First-principles data

Formula	System	Functional	Remark	Result
Si–O bond cleavage in Si(OSiH₃)₂F-OSiH₃ (a cluster model of SiO₂) by H₂PO₄⁻ in aqueous solution	3 further explicit waters, etchant at 1 mol/L, associative path	LC-ωPBE-D3(BJ)/SMD//B3LYP-D4	this method missed its lab check; in ωB97M-V/SMD it lies below a neighboring minimum, so is no barrier from that side	Gibbs energy of the first transition state relative to the separated reactants (Si-O forms, 25 °C) 31.0 kJ/mol
the aqueous cleavage of the Ge-Si bond of Ge(SiH3)(OH)2-SiH3 (a cluster model of SiGe) by HF	3 further explicit waters, etchant at 1 mol/L, associative path	PBE0-D3(BJ)/SMD//B3LYP-D4	this method missed its lab check; in ωB97M-V/SMD it lies below a neighboring minimum, so is no barrier from that side	Gibbs energy of the first transition state relative to the separated reactants (Ge-F forms and 2 H transfers, 25 °C) 42.9 kJ/mol; Gibbs energy of the third transition state relative to the separated reactants (2 H transfers, 25 °C) 131.1 kJ/mol